Relaxed structures from a DFT study of cyclo[C(CHCH)CHCHCHCH] adsorbed on Al-terminated Ni2Al3(10-11)

They can include metastable forms and reference structures, such as a clean host or a free molecule. Learned potentials proposed many of the starting structures, and made any amorphous part.

A slab (Al60C7H6Ni30), relaxed in rev-vdW-DF2 with the first 50 atoms held:
103
Lattice="11.7163 0 0 -5.5533 10.3166 0 0 0 25" pbc="T T F"
Al 5.361 1.13 6
Al 1.908 3.193 6
Al -1.546 5.256 6
Al 6.716 7.32 6
Al 3.262 9.383 6
Al 2.685 0.572 6.107
Al 8.154 1.882 6.054
Al -0.769 2.635 6.107
Al 4.7 3.946 6.054
Al 7.493 4.698 6.107
Al 1.246 6.009 6.054
Al 4.039 6.762 6.107
Al -2.208 8.072 6.054
Al 0.585 8.825 6.107
Al 6.055 10.136 6.054
Ni 9.837 0.777 7.418
Ni 6.383 2.841 7.418
Ni 2.929 4.904 7.418
Ni -0.524 6.967 7.418
Ni -3.978 9.031 7.418
Ni 7.162 0.221 7.528
Ni 3.708 2.284 7.528
Ni 0.254 4.348 7.528
Ni -3.2 6.411 7.528
Ni 5.063 8.474 7.528
Al 2.598 0.427 8.839
Al -0.856 2.49 8.839
Al 7.407 4.553 8.839
Al 3.953 6.617 8.839
Al 0.499 8.68 8.839
Al 5.391 1.179 8.892
Al 8.184 1.932 8.946
Al 1.937 3.243 8.892
Al 4.73 3.995 8.946
Al -1.517 5.306 8.892
Al 1.276 6.059 8.946
Al 6.746 7.369 8.892
Al -2.178 8.122 8.946
Al 3.292 9.433 8.892
Al 6.085 10.185 8.946
Ni 7.074 0.074 10.257
Ni 3.62 2.138 10.257
Ni 0.166 4.201 10.257
Ni -3.287 6.264 10.257
Ni 4.975 8.328 10.257
Ni 0.945 1.582 10.366
Ni 9.207 3.645 10.366
Ni 5.753 5.708 10.366
Ni 2.299 7.771 10.366
Ni -1.155 9.835 10.366
Al 8.09 1.81 11.634
Al -2.246 7.987 11.625
Al 5.999 10.052 11.644
Al -0.844 2.512 11.712
Al 4.636 3.852 11.678
Al 7.413 4.559 11.698
Al 1.208 5.919 11.658
Al 3.957 6.657 11.739
Al 6.786 7.413 11.725
Al 0.517 8.687 11.706
Al 2.637 0.486 11.755
Al 5.419 1.211 11.806
Al 1.963 3.29 11.758
Al -1.489 5.349 11.765
Al 3.302 9.483 11.757
Ni 5.662 5.589 13.12
Ni 9.853 0.865 13.244
Ni 0.852 1.383 13.208
Ni 9.097 3.45 13.19
Ni 2.988 4.967 13.236
Ni 2.192 7.605 13.237
Ni -3.943 9.079 13.21
Ni -1.268 9.648 13.169
Ni 6.396 2.949 13.297
Ni -0.444 7.043 13.278
Al 7.903 1.566 14.395
Al 7.568 4.81 14.42
Al 6.67 7.327 14.403
Al -2.375 7.752 14.38
Al 0.616 8.997 14.444
Al 5.885 9.886 14.431
Al 5.142 1.254 14.547
Al -0.757 2.635 14.47
Al 1.864 3.192 14.466
Al -1.471 5.19 14.455
Al 1.168 5.782 14.479
Al 3.283 9.351 14.45
Al 2.599 0.385 14.58
Al 4.687 3.971 14.581
Al 4.025 6.733 14.64
C 3.578 1.468 15.929
C 2.653 2.591 16.369
C 4.357 4.505 16.568
C 4.171 5.991 16.72
H 4.023 0.9 16.775
C 3.053 3.901 16.793
H 1.726 2.253 16.865
H 5.234 4.03 17.03
C 2.134 4.954 17.141
C 2.815 6.168 17.146
H 4.966 6.619 17.131
H 1.082 4.805 17.384
H 2.373 7.136 17.396

A slab (Al60C7H6Ni30), relaxed in rev-vdW-DF2 with the first 50 atoms held:
103
Lattice="11.7163 0 0 -5.5533 10.3166 0 0 0 25" pbc="T T F"
Al 5.361 1.13 6
Al 1.908 3.193 6
Al -1.546 5.256 6
Al 6.716 7.32 6
Al 3.262 9.383 6
Al 2.685 0.572 6.107
Al 8.154 1.882 6.054
Al -0.769 2.635 6.107
Al 4.7 3.946 6.054
Al 7.493 4.698 6.107
Al 1.246 6.009 6.054
Al 4.039 6.762 6.107
Al -2.208 8.072 6.054
Al 0.585 8.825 6.107
Al 6.055 10.136 6.054
Ni 9.837 0.777 7.418
Ni 6.383 2.841 7.418
Ni 2.929 4.904 7.418
Ni -0.524 6.967 7.418
Ni -3.978 9.031 7.418
Ni 7.162 0.221 7.528
Ni 3.708 2.284 7.528
Ni 0.254 4.348 7.528
Ni -3.2 6.411 7.528
Ni 5.063 8.474 7.528
Al 2.598 0.427 8.839
Al -0.856 2.49 8.839
Al 7.407 4.553 8.839
Al 3.953 6.617 8.839
Al 0.499 8.68 8.839
Al 5.391 1.179 8.892
Al 8.184 1.932 8.946
Al 1.937 3.243 8.892
Al 4.73 3.995 8.946
Al -1.517 5.306 8.892
Al 1.276 6.059 8.946
Al 6.746 7.369 8.892
Al -2.178 8.122 8.946
Al 3.292 9.433 8.892
Al 6.085 10.185 8.946
Ni 7.074 0.074 10.257
Ni 3.62 2.138 10.257
Ni 0.166 4.201 10.257
Ni -3.287 6.264 10.257
Ni 4.975 8.328 10.257
Ni 0.945 1.582 10.366
Ni 9.207 3.645 10.366
Ni 5.753 5.708 10.366
Ni 2.299 7.771 10.366
Ni -1.155 9.835 10.366
Al 8.107 1.798 11.646
Al 4.641 3.878 11.632
Al -2.25 7.987 11.641
Al 2.618 0.435 11.688
Al -0.846 2.521 11.713
Al 1.969 3.277 11.726
Al 7.405 4.572 11.697
Al 1.177 5.913 11.689
Al 3.978 6.657 11.744
Al 0.506 8.696 11.715
Al 6.003 10.028 11.686
Al 5.412 1.23 11.762
Al -1.502 5.356 11.759
Al 6.779 7.399 11.796
Al 3.325 9.482 11.763
Ni 0.856 1.429 13.14
Ni 9.089 3.497 13.161
Ni 2.923 4.953 13.188
Ni 5.615 5.54 13.248
Ni 2.215 7.594 13.2
Ni -3.917 9.129 13.226
Ni -1.256 9.64 13.202
Ni 9.909 0.855 13.258
Ni 6.439 2.941 13.264
Ni -0.479 7.036 13.298
Al 2.76 0.676 14.422
Al 8.055 1.693 14.432
Al 1.821 3.215 14.405
Al 4.476 3.606 14.364
Al 7.549 4.862 14.438
Al -2.457 7.754 14.402
Al 5.437 1.071 14.45
Al -0.777 2.668 14.494
Al -1.5 5.211 14.452
Al 6.514 7.443 14.527
Al 0.607 8.824 14.483
Al 3.218 9.43 14.469
Al 3.922 6.583 14.583
Al 6.069 10.111 14.578
Al 1.155 5.851 14.661
C 5.537 8.709 15.896
C 4.122 9.007 16.36
C 3.272 6.601 16.553
C 1.877 6.05 16.72
H 6.254 8.554 16.733
C 3.169 8.035 16.795
H 3.999 9.987 16.851
H 4.1 6.067 17.043
H 1.716 5.043 17.117
C 1.082 7.145 17.188
C 1.816 8.328 17.185
H 1.442 9.318 17.442
H 0.026 7.064 17.456

A slab (Al60C7H6Ni30), relaxed in rev-vdW-DF2 with the first 50 atoms held:
103
Lattice="11.7163 0 0 -5.5533 10.3166 0 0 0 25" pbc="T T F"
Al 5.361 1.13 6
Al 1.908 3.193 6
Al -1.546 5.256 6
Al 6.716 7.32 6
Al 3.262 9.383 6
Al 2.685 0.572 6.107
Al 8.154 1.882 6.054
Al -0.769 2.635 6.107
Al 4.7 3.946 6.054
Al 7.493 4.698 6.107
Al 1.246 6.009 6.054
Al 4.039 6.762 6.107
Al -2.208 8.072 6.054
Al 0.585 8.825 6.107
Al 6.055 10.136 6.054
Ni 9.837 0.777 7.418
Ni 6.383 2.841 7.418
Ni 2.929 4.904 7.418
Ni -0.524 6.967 7.418
Ni -3.978 9.031 7.418
Ni 7.162 0.221 7.528
Ni 3.708 2.284 7.528
Ni 0.254 4.348 7.528
Ni -3.2 6.411 7.528
Ni 5.063 8.474 7.528
Al 2.598 0.427 8.839
Al -0.856 2.49 8.839
Al 7.407 4.553 8.839
Al 3.953 6.617 8.839
Al 0.499 8.68 8.839
Al 5.391 1.179 8.892
Al 8.184 1.932 8.946
Al 1.937 3.243 8.892
Al 4.73 3.995 8.946
Al -1.517 5.306 8.892
Al 1.276 6.059 8.946
Al 6.746 7.369 8.892
Al -2.178 8.122 8.946
Al 3.292 9.433 8.892
Al 6.085 10.185 8.946
Ni 7.074 0.074 10.257
Ni 3.62 2.138 10.257
Ni 0.166 4.201 10.257
Ni -3.287 6.264 10.257
Ni 4.975 8.328 10.257
Ni 0.945 1.582 10.366
Ni 9.207 3.645 10.366
Ni 5.753 5.708 10.366
Ni 2.299 7.771 10.366
Ni -1.155 9.835 10.366
Al 4.652 3.863 11.635
Al -2.252 7.985 11.646
Al 5.99 10.061 11.649
Al 2.6 0.438 11.697
Al 8.088 1.785 11.693
Al -0.84 2.513 11.739
Al 7.425 4.578 11.698
Al -1.5 5.348 11.739
Al 1.185 5.889 11.685
Al 3.962 6.613 11.681
Al 0.505 8.7 11.694
Al 5.411 1.223 11.792
Al 1.974 3.273 11.769
Al 6.769 7.42 11.767
Al 3.309 9.472 11.79
Ni 2.197 7.607 13.097
Ni 0.843 1.407 13.186
Ni 6.435 2.96 13.224
Ni 9.113 3.47 13.193
Ni 5.661 5.534 13.164
Ni -0.462 7.003 13.223
Ni -1.249 9.664 13.19
Ni 9.84 0.843 13.305
Ni 2.959 4.995 13.306
Ni -3.913 9.126 13.292
Al 2.759 0.711 14.441
Al 4.534 3.644 14.4
Al -1.426 5.183 14.418
Al 4.101 6.823 14.394
Al -2.331 7.771 14.418
Al 5.896 9.895 14.432
Al 5.427 1.099 14.522
Al -0.777 2.592 14.542
Al 1.777 3.279 14.46
Al 7.556 4.779 14.455
Al 6.722 7.308 14.467
Al 0.54 8.753 14.465
Al 3.256 9.304 14.521
Al 8.058 1.797 14.597
Al 1.214 6.015 14.677
C 6.941 0.697 15.855
C 2 9.638 16.169
C 1.05 8.524 16.559
C 1.369 7.096 16.732
H 6.599 1.256 16.753
H 2.39 6.748 16.924
C -0.319 8.66 16.919
H -0.864 9.604 16.919
H 2.794 9.707 16.941
C 0.204 6.467 17.282
C -0.831 7.404 17.339
H 0.143 5.422 17.582
H -1.85 7.215 17.673

A slab (Al60C7H6Ni30), relaxed in rev-vdW-DF2 with the first 50 atoms held:
103
Lattice="11.7163 0 0 -5.5533 10.3166 0 0 0 25" pbc="T T F"
Al 5.361 1.13 6
Al 1.908 3.193 6
Al -1.546 5.256 6
Al 6.716 7.32 6
Al 3.262 9.383 6
Al 2.685 0.572 6.107
Al 8.154 1.882 6.054
Al -0.769 2.635 6.107
Al 4.7 3.946 6.054
Al 7.493 4.698 6.107
Al 1.246 6.009 6.054
Al 4.039 6.762 6.107
Al -2.208 8.072 6.054
Al 0.585 8.825 6.107
Al 6.055 10.136 6.054
Ni 9.837 0.777 7.418
Ni 6.383 2.841 7.418
Ni 2.929 4.904 7.418
Ni -0.524 6.967 7.418
Ni -3.978 9.031 7.418
Ni 7.162 0.221 7.528
Ni 3.708 2.284 7.528
Ni 0.254 4.348 7.528
Ni -3.2 6.411 7.528
Ni 5.063 8.474 7.528
Al 2.598 0.427 8.839
Al -0.856 2.49 8.839
Al 7.407 4.553 8.839
Al 3.953 6.617 8.839
Al 0.499 8.68 8.839
Al 5.391 1.179 8.892
Al 8.184 1.932 8.946
Al 1.937 3.243 8.892
Al 4.73 3.995 8.946
Al -1.517 5.306 8.892
Al 1.276 6.059 8.946
Al 6.746 7.369 8.892
Al -2.178 8.122 8.946
Al 3.292 9.433 8.892
Al 6.085 10.185 8.946
Ni 7.074 0.074 10.257
Ni 3.62 2.138 10.257
Ni 0.166 4.201 10.257
Ni -3.287 6.264 10.257
Ni 4.975 8.328 10.257
Ni 0.945 1.582 10.366
Ni 9.207 3.645 10.366
Ni 5.753 5.708 10.366
Ni 2.299 7.771 10.366
Ni -1.155 9.835 10.366
Al 4.66 3.854 11.645
Al 1.182 5.941 11.619
Al 6.004 10.054 11.639
Al 2.623 0.473 11.733
Al 8.109 1.786 11.677
Al -0.846 2.516 11.713
Al 1.958 3.308 11.725
Al 7.425 4.561 11.726
Al 3.978 6.653 11.695
Al 6.768 7.416 11.749
Al -2.269 7.981 11.651
Al 0.513 8.709 11.716
Al 5.434 1.224 11.752
Al -1.505 5.329 11.764
Al 3.309 9.47 11.813
Ni 9.891 0.879 13.232
Ni 0.855 1.411 13.178
Ni 2.98 5.017 13.188
Ni 5.658 5.549 13.159
Ni -0.514 7.005 13.234
Ni 2.199 7.591 13.18
Ni -3.931 9.097 13.241
Ni -1.269 9.671 13.181
Ni 6.431 2.894 13.294
Ni 9.079 3.427 13.261
Al 2.022 3.135 14.379
Al 4.571 3.795 14.43
Al 1.066 5.678 14.367
Al 6.714 7.311 14.443
Al 5.924 9.932 14.413
Al 5.173 1.202 14.458
Al 7.958 1.562 14.54
Al -0.694 2.69 14.474
Al 7.478 4.725 14.508
Al -1.614 5.247 14.469
Al 4.057 6.776 14.477
Al -2.316 7.893 14.502
Al 0.55 8.722 14.457
Al 2.599 0.495 14.607
Al 3.368 9.328 14.563
C 7.788 0.039 15.894
C 1.096 9.436 16.314
C 4.712 0.805 16.545
H 8.427 0.379 16.74
C 3.236 0.625 16.722
C -0.238 9.827 16.709
H 1.432 8.522 16.838
H 5.218 1.7 16.922
C -1.293 8.883 16.993
H 2.596 1.417 17.119
C -2.508 9.572 17.07
H -1.141 7.823 17.205
H -3.472 9.125 17.321

A slab (Al60C7H6Ni30), relaxed in rev-vdW-DF2 with the first 50 atoms held:
103
Lattice="11.7163 0 0 -5.5533 10.3166 0 0 0 25" pbc="T T F"
Al 5.361 1.13 6
Al 1.908 3.193 6
Al -1.546 5.256 6
Al 6.716 7.32 6
Al 3.262 9.383 6
Al 2.685 0.572 6.107
Al 8.154 1.882 6.054
Al -0.769 2.635 6.107
Al 4.7 3.946 6.054
Al 7.493 4.698 6.107
Al 1.246 6.009 6.054
Al 4.039 6.762 6.107
Al -2.208 8.072 6.054
Al 0.585 8.825 6.107
Al 6.055 10.136 6.054
Ni 9.837 0.777 7.418
Ni 6.383 2.841 7.418
Ni 2.929 4.904 7.418
Ni -0.524 6.967 7.418
Ni -3.978 9.031 7.418
Ni 7.162 0.221 7.528
Ni 3.708 2.284 7.528
Ni 0.254 4.348 7.528
Ni -3.2 6.411 7.528
Ni 5.063 8.474 7.528
Al 2.598 0.427 8.839
Al -0.856 2.49 8.839
Al 7.407 4.553 8.839
Al 3.953 6.617 8.839
Al 0.499 8.68 8.839
Al 5.391 1.179 8.892
Al 8.184 1.932 8.946
Al 1.937 3.243 8.892
Al 4.73 3.995 8.946
Al -1.517 5.306 8.892
Al 1.276 6.059 8.946
Al 6.746 7.369 8.892
Al -2.178 8.122 8.946
Al 3.292 9.433 8.892
Al 6.085 10.185 8.946
Ni 7.074 0.074 10.257
Ni 3.62 2.138 10.257
Ni 0.166 4.201 10.257
Ni -3.287 6.264 10.257
Ni 4.975 8.328 10.257
Ni 0.945 1.582 10.366
Ni 9.207 3.645 10.366
Ni 5.753 5.708 10.366
Ni 2.299 7.771 10.366
Ni -1.155 9.835 10.366
Al 4.65 3.84 11.632
Al -2.258 7.993 11.64
Al 2.605 0.445 11.709
Al 8.105 1.789 11.665
Al -0.849 2.499 11.701
Al 7.415 4.556 11.683
Al 1.196 5.935 11.66
Al 3.967 6.649 11.72
Al 6.779 7.408 11.743
Al 0.523 8.718 11.739
Al 5.984 10.037 11.679
Al 5.413 1.199 11.823
Al 1.962 3.281 11.752
Al -1.486 5.363 11.768
Al 3.313 9.491 11.759
Ni 5.645 5.513 13.109
Ni 9.904 0.845 13.248
Ni 0.842 1.413 13.173
Ni 6.439 2.919 13.249
Ni 9.121 3.515 13.167
Ni 2.971 4.96 13.245
Ni 2.205 7.617 13.237
Ni -1.263 9.641 13.171
Ni -0.465 7.082 13.318
Ni -3.969 9.119 13.261
Al 1.917 3.153 14.445
Al 4.597 3.735 14.436
Al 7.522 4.827 14.418
Al 6.551 7.377 14.402
Al -2.425 7.806 14.412
Al 2.692 0.578 14.463
Al 8.105 1.793 14.485
Al -0.767 2.643 14.495
Al -1.53 5.241 14.472
Al 1.121 5.764 14.457
Al 4.05 6.694 14.497
Al 0.672 8.938 14.53
Al 3.467 9.297 14.477
Al 5.251 1.153 14.572
Al 6.022 10.068 14.657
C 6.374 0.115 15.907
C 7.5 1.049 16.328
C 3.895 9.694 16.584
C 8.826 0.662 16.757
H 7.148 1.96 16.846
C 5.366 9.893 16.767
H 0.205 10.067 16.759
H 3.405 8.783 16.945
C 11.089 0.947 17.125
C 9.862 1.615 17.06
H 6.018 9.107 17.155
H 9.696 2.675 17.26
H 0.33 1.406 17.38
